RPBE//rev-vdW-DF2 predicts that the reaction Ta(CH3)2(NH)Cl* → Ta(CH3)(NH)Cl* + CH3* on N-terminated ε-TaN(10-11) has an activation barrier from the adsorbed reactant of 0.63 eV.
optB86b-vdW on r2SCAN geometries predicts that Rh on P's site in MoP in P-6m2 (rich limits set by the pure elements or spontaneous vacancies, ignoring other compounds) (remark: not checked against measurements) has a solution energy (Mo-rich, Rh from bulk Rh) of 2.11 eV and a solution energy (P-rich, Rh from bulk Rh) of 3.48 eV.
PBEsol predicts that Ta migration by the interstitial mechanism in ZrSiO4 in I41/amd (path: the lowest for long-range travel along one line, charge +2) (remark: not checked against measurements) has a migration barrier of 0.27 eV and a migration volume (positive if pressure raises the barrier) of 1.0 Å³.
RPBE-D3//r2SCAN+rVV10 predicts that O2 on clean F-43m ZnS(110) (molecularly adsorbed at 0.82 per nm²) (remark: the same calculation in r2SCAN+rVV10 missed its lab check) has an adsorption energy (negative if bound) of -0.10 eV.